{"compound": "zirconium triiodide", "space_group": "Pnnm", "method": "HSE06", "calculated band-gap energy [eV]": 1.1}